{"compound": "wurtzite AlN", "space_group": "P6_3mc", "system": "Y–Si complex (Y_Al–Si_Al), charge 0, C1 symmetry", "method": "r²SCAN", "mean distance from Si to 3 N neighbours (for the defect's Si) [Å]": 1.798, "net spin moment [μB]": 1}